Computed values

According to PBEsol on r²SCAN+rVV10 geometries, rock-salt MgO with 1 Be for Mg in 16 formula units ((001) film at +1% biaxial strain, space group Cm, pseudocubic axes a ≤ b) (remark: not checked against measurements) has a mean Born effective charge of Mg along a of 1.97 e, a mean Born effective charge of Mg along b of 1.97 e, a mean Born effective charge of Mg along c of 1.96 e, a mean Born effective charge of Be along a of 2.00 e, a mean Born effective charge of Be along b of 2.00 e and a mean Born effective charge of Be along c of 2.05 e.
At the PBEsol on r²SCAN+rVV10 geometries level, a rutile cell of 8 TiO₂ formula units with 1 Ti replaced with Mg and 1 O atom removed (lowest-energy configuration found, (101) film coherently strained to IrO₂, space group P1, ideal rutile axes) (remark: not checked against measurements; for one orientation of the dopants) shows a mean Born effective charge of Mg along a of 2.39 e, a mean Born effective charge of Mg along b of 2.34 e, a mean Born effective charge of Mg along c of 2.37 e, a mean Born effective charge of Ti along a of 5.70 e, a mean Born effective charge of Ti along b of 5.46 e and a mean Born effective charge of Ti along c of 6.43 e.
According to PBEsol on r²SCAN+rVV10 geometries, rock-salt MgO with 1 Ca for Mg in 16 formula units (stress-free, space group Im-3m, pseudocubic axes a ≤ b ≤ c) (remark: not checked against measurements) has a mean Born effective charge of Mg along a of 1.98 e, a mean Born effective charge of Mg along b of 1.98 e, a mean Born effective charge of Mg along c of 1.98 e, a mean Born effective charge of Ca along a of 2.30 e, a mean Born effective charge of Ca along b of 2.30 e and a mean Born effective charge of Ca along c of 2.30 e.
According to PBEsol on r²SCAN+rVV10 geometries, MgO in the rock-salt structure ((111) film clamped to the lattice of VN, space group R-3m, pseudocubic axes a ≤ b ≤ c) (remark: not checked against measurements) has a mean Born effective charge of Mg along a of 1.95 e, a mean Born effective charge of Mg along b of 1.95 e, a mean Born effective charge of Mg along c of 1.95 e, a mean Born effective charge of O along a of -1.95 e, a mean Born effective charge of O along b of -1.95 e and a mean Born effective charge of O along c of -1.95 e.
According to PBEsol on r²SCAN+rVV10 geometries, perovskite SrTiO₃ with 1 Mg_Ti and 1 W_Ti substitutions in 4 formula units (minimum-energy configuration among those sampled, fully optimized, P1̄ symmetry, a ≤ b ≤ c in pseudocubic notation) (remark: not checked against measurements; its symmetry isn't settled) has a mean Born effective charge of Mg along a of 2.76 e, a mean Born effective charge of Mg along b of 2.76 e, a mean Born effective charge of Mg along c of 2.78 e, a mean Born effective charge of W along a of 6.64 e, a mean Born effective charge of W along b of 6.64 e and a mean Born effective charge of W along c of 9.15 e.